Computed values

## gas-phase reaction GeH3(OMe) → GeH4 + HCHO
CCSD(T)//PBE0-D3(BJ) results
remark: not checked against measurements; a structure keeps a stray imaginary mode
Δ‡H at 298 K (one step): 287.0 kJ/mol

## gas-phase reaction ZnMe(NHtBu) → ZnMe(NH2) + Me2C=CH2
r2SCAN-D4//PBE0-D3(BJ) results
remark: not checked against measurements
Δ‡H at 298 K (one step): 254.3 kJ/mol

## gas-phase reaction Al(CH3)2Cl → Al(CH2)Cl + CH4
r2SCAN+rVV10//PBE0-D3(BJ) results
remark: the same calculation in ωB97M-V missed its lab check on main-group barriers
one-step enthalpy of activation, 298 K: 317.0 kJ/mol

## gas-phase protolysis Cu(iPr-amd) + CH3OH → Cu(CH3O) + HiPr-amd, HiPr-amd: N,N'-diisopropylacetamidine, iPr-amd: N,N'-diisopropylacetamidinate
ωB97M-V//ωB97X-D3(BJ) results
remark: this method missed its lab check on activation energies; the saddle lies below the separated products
enthalpic barrier at 298 K from infinitely separated reactants along the singlet reaction path: -93.1 kJ/mol

## the gas-phase reaction Bi(NMe2)3 + HF → BiF(NMe2)2 + HNMe2
PBE0-D3(BJ) results
remark: not checked against measurements; the saddle lies below the separated products; the reactants first form a complex; the barrier from the reactants' complex may be much higher
enthalpy of activation, ΔH‡, at T = 298 K for a single step, with separated reactants as the zero of enthalpy: -68.1 kJ/mol
entropic term ΔS‡ of the one-step barrier at 298 K and 1 bar, measured from separated reactants: -143 J/(mol K)

## gas-phase reaction HfCl4 + H2S → HfCl3(SH) + HCl
r2SCAN-D4//PBE0-D3(BJ) results
remark: not checked against measurements; the saddle lies below the separated products; the barrier from the reactants' complex may be much higher
enthalpy of activation, ΔH‡, at T = 298 K for a single step, with separated reactants as the zero of enthalpy: 53.2 kJ/mol

## the gas-phase silylation TaI5 + SiH4 → Ta(SiH3)I4 + HI
PBE0-D3(BJ)//ωB97X-D3(BJ) results
remark: not checked against measurements; the saddle lies below the separated products
enthalpic barrier at 298 K from infinitely separated reactants along the singlet reaction path: 90.8 kJ/mol

## gas-phase ligand exchange Si(CH3)3(N(CH3)2) + SiH2Cl2 → SiCl(CH3)3 + SiH2ClN(CH3)2
ωB97M-V//ωB97X-D3(BJ) results
remark: not checked against measurements
enthalpic barrier at 298 K from infinitely separated reactants along the singlet reaction path: 73.7 kJ/mol

## ligand-exchange pathway from TiF$_{4}$ + SiH(CH$_{3}$)$_{3}$ to TiHF$_{3}$ + SiF(CH$_{3}$)$_{3}$ in the gas phase
r2SCAN-D4//ωB97X-D3(BJ) results
remark: not checked against measurements
enthalpic barrier at 298 K from infinitely separated reactants along the singlet reaction path: 82.4 kJ/mol

## vapor-phase conversion of Co(CO)$_{2}$(NO) into CoHCl(CO)$_{2}$(NO) via HCl oxidative addition
ωB97M-V//ωB97X-D3(BJ) results
remark: this method missed its lab check on activation energies; spin-contaminated
enthalpic barrier at 298 K from infinitely separated reactants along the singlet reaction path: 20.6 kJ/mol

## the gas-phase reaction Al(OiPr)3 + H2O → Al(OH)(OiPr)2 + iPrOH
CCSD(T)//PBE0-D3(BJ) results
remark: not checked against measurements; the saddle lies below the separated products; the reactants first form a complex; the barrier from the reactants' complex may be much higher
enthalpy of activation, ΔH‡, at T = 298 K for a single step, with separated reactants as the zero of enthalpy: -57.8 kJ/mol

## gas-phase reaction ZnH(NiPr2) → ZnH2 + iPrN=CMe2
CCSD(T)//PBE0-D3(BJ) results
remark: not checked against measurements
Δ‡H at 298 K (one step): 157.5 kJ/mol